compound; space group; method; result
TiFe3Rh4; P4/mmm; r²SCAN; "ε″ (interband, 3 eV) 23; ε″ (interband, 5 eV) 6.8"
SrNbIr; P4/nmm; r²SCAN; ΔEf -0.40 eV per atom
MgZr2Zn2; P4/mbm; r²SCAN; "Zr-4d N(EF) per eV per Zr atom 1.02; Zn-3d N(EF) per eV per Zn atom 0.018"
Ta2W3Mo2; C2/m; r²SCAN; "optical dielectric constant (real part, 633 nm) -1.5; imaginary permittivity ε″ at 633 nm 25"
K2NaCo(NO2)6; Fm-3; r²SCAN+U; "shear modulus G 18.3 GPa; elastic modulus (E) 45.9 GPa; Poisson ratio 0.26; calculated density 2.74 g/cm³; bulk modulus 31.3 GPa; universal anisotropy index A^U 0.01"
NbV5Sn2; P-4m2; r²SCAN; atomic volume 16.2 A^3/atom
NiIr; C2/m; r²SCAN; "average Bader volume per Ni atom 9.8 Å³; average Bader volume per Ir atom 15.3 Å³"
Sb3AsSe6; P21/m; r²SCAN+rVV10; "band gap pressure coefficient 37.2 meV/GPa; theoretical slope of Eg versus the natural logarithm of volume -0.86 eV; theoretical volume deformation potential of the minimum direct band gap -0.11 eV; bulk modulus 23.1 GPa"
NiPd4Al5; P4/mmm; r²SCAN; ΔEf -0.84 eV per atom
Ti8C3ON3; R-3m; r²SCAN; "N 2p PDOS per atom integrated over occupied states 4.2; DOS-weighted average of E − EF over occupied N 2p states -5.25 eV"
MgRhIrZn; F-43m; r²SCAN; "reflectivity (450 nm) 47 %; reflectivity (550 nm) 49 %; reflectivity (633 nm) 55 %; reflectivity (650 nm) 58 %"
Ca2AlSn2; C2/m; r²SCAN; "Ca-3d N(EF) per eV per Ca atom 0.25; Al-3p N(EF) per eV per Al atom 0.16; Sn-5s N(EF) per eV per Sn atom 0.032; Sn-5p N(EF) per eV per Sn atom 0.28"